DFT results

We ran r²SCAN+rVV10 on zincblende Zn0.67Mg0.33O with 8.33% La and 4.17% charge-compensating vacancies on the cation sublattice (relaxed lattice parameters and positions (zero stress), one Zn26Mg16La4O48 SQS, no configurational averaging) (remark: not checked against measurements) and found that its lattice constant a is 4.601 Å.
When B1-phase AlN with Li occupying 12.5% and Ta occupying 12.5% of cation sites (relaxed lattice parameters and positions (zero stress), one Al36Li6Ta6N48 SQS, no configurational averaging) is calculated with DFT-LDA (remark: not checked against measurements), the lattice constant a is 4.087 Å.
We ran DFT-LDA on planar-constrained hexagonal h-AlN with 16.7% of the cations replaced by Ga and 16.7% by Y (relaxed lattice parameters and positions (zero stress), one Al32Ga8Y8N48 SQS, no configurational averaging) (remark: not checked against measurements) and found that its lattice constant a is 3.392 Å and its unit-cell parameter c is 4.370 Å.
We ran DFT-LDA on perovskite (CaTiO3)_8 containing 4 Ca-site Na and 4 Ti-site Ta (single quasirandom supercell with P1 symmetry at zero stress, pseudocubic axes a, b, c from shortest to longest) (remark: not checked against measurements) and found that its a is 3.801 Å, its b-axis lattice constant is 3.814 Å, its c-axis length is 3.816 Å and its V/f.u. is 55.32 Å³.